| compound | system | theory | remark | lowest principal static permittivity | middle principal static permittivity | highest principal static permittivity |
|---|---|---|---|---|---|---|
| rutile TiO2 with 1 Ti replaced by Mg and 1 by W in a supercell of 16 formula units | lowest-energy configuration found, zero stress, Fmm2, ideal rutile axes a ≤ b, single domain at 0 K, clamped strain | GGA-PBEsol | the same calculation in r2SCAN+rVV10 missed its lab check; a very soft mode makes the permittivity uncertain along one axis; functionals disagree over twofold along one direction; functionals disagree on how polar it is; the cell is polar, so this may be a frozen ferroelectric's response; undoped rutile TiO2 comes out much too soft | 498 | 610 | 690 |
| perovskite BaTiO3 supercell of 8 formula units with 1 Ti replaced by Zn and 1 O removed | most stable configuration found, fully relaxed cell, monoclinic Cm, pseudocubic a ≤ b ≤ c, monodomain, constant strain, T = 0 K | DFT-LDA | the same calculation in r2SCAN+rVV10 missed its lab check; the cell is polar, so this may be a frozen ferroelectric's response | 54.3 | 166 | 197 |
| perovskite BaTiO3 with 1 Mg and 1 W both substituting for Ti per 8 formula units | most stable configuration found, fully relaxed cell, monoclinic Cm, pseudocubic a ≤ b ≤ c, monodomain, constant strain, T = 0 K | r2SCAN+rVV10 with PBEsol's Born charges and ε∞ | this method missed its lab check; the cell is polar, so this may be a frozen ferroelectric's response | 31.8 | 77.4 | 98.1 |
| scandium-substituted rock-salt MgO with 2 Mg vacancies, 4 Sc for Mg per 16 formula units | lowest-energy configuration found, zero stress, SG C2/m, pseudocubic a ≤ b ≤ c, single-domain, 0 K, strain held fixed | GGA-PBEsol | the same calculation in r2SCAN+rVV10 missed its lab check; r2SCAN+rVV10 misses the rise in permittivity seen in real (Be,Mg)O films | 12.4 | 13.1 | 16.2 |
| SrTiO3/SrZrO3 superlattice (perovskite structure, (110) orientation) | alternating 1 and 3 cation layers, zero stress, P21, pseudocubic a ≤ b, monodomain at 0 K, clamped | DFT-LDA | not checked against measurements; the cell is polar, so this may be a frozen ferroelectric's response; omits the quantum motion that keeps real SrTiO3 non-polar | 30.9 | 37.8 | 43.1 |
| V-substituted anatase TiO2 with 4 of the Ti atoms replaced and 1 removed in every 16 formula units | most stable of the configurations tested, unstressed C2 structure, axes as in ideal anatase with a ≤ b, single-domain constant-strain values at 0 K | r2SCAN+rVV10 with PBEsol's Born charges and ε∞ | this method missed its lab check; the cell is polar, so this may be a frozen ferroelectric's response | 24.9 | 99.7 | 105 |
| La/Al co-doped BaTiO3 perovskite (3 La replacing Ba and 3 Al replacing Ti per 8 f.u.) | one quasirandom supercell, unstressed, monoclinic Cm, pseudocubic a ≤ b ≤ c, single domain at T = 0 K under constant strain | GGA-PBEsol | the same calculation in r2SCAN+rVV10 missed its lab check; a very soft mode makes the permittivity uncertain along one axis; functionals disagree over twofold along one direction; the cell is polar, so this may be a frozen ferroelectric's response | 68.2 | 302 | 451 |
| rutile TiO2 with 1 Ti replaced by Lu and 1 by Ta in a supercell of 16 formula units | single-domain Cm phase, lowest-energy configuration sampled, clamped at its stress-free lattice, 0 K, parent rutile axes ordered a ≤ b | GGA-PBEsol | the same calculation in r2SCAN+rVV10 missed its lab check; the rutile cell can't hold a distortion that may lower it; functionals disagree on how polar it is; undoped rutile TiO2 comes out much too soft | 197 | 222 | 325 |
| anatase TiO2 with 1 Bi for Ti and 1 Ta for Ti in 16 formula units | lowest arrangement found, stress-free, space group P1, the ideal anatase cell's axes a ≤ b, single domain at 0 K and fixed strain | r2SCAN+rVV10 with PBEsol's Born charges and ε∞ | this method missed its lab check; the cell is polar, so this may be a frozen ferroelectric's response | 25.3 | 44.7 | 58.0 |
| Nd/Al co-doped BaTiO3 perovskite (6 Nd replacing Ba and 6 Al replacing Ti per 8 f.u.) | one quasi-random cell, stress-free, space group Ama2, pseudocubic axes a ≤ b ≤ c, single domain at 0 K and fixed strain | DFT-LDA | the same calculation in r2SCAN+rVV10 missed its lab check | 28.8 | 31.9 | 34.0 |
| Zn/La co-doped BaTiO3 perovskite (1 Zn replacing Ti and 2 La replacing Ba per 8 f.u.) | most stable configuration found, fully relaxed cell, monoclinic Cm, pseudocubic a ≤ b ≤ c, monodomain, constant strain, T = 0 K | DFT-LDA | the same calculation in r2SCAN+rVV10 missed its lab check; a very soft mode makes the permittivity uncertain along one axis; the cell is polar, so this may be a frozen ferroelectric's response | 53.0 | 77.5 | 560 |
| BaTiO3/CaTiO3 superlattice (perovskite structure, (111) orientation) | 1 and 1 cation planes in turn, stress-free, space group R3, pseudocubic axes a ≤ b ≤ c, single domain at 0 K and fixed strain | r2SCAN+rVV10 with PBEsol's Born charges and ε∞ | this method missed its lab check; the cell is polar, so this may be a frozen ferroelectric's response | 37.3 | 66.8 | 66.8 |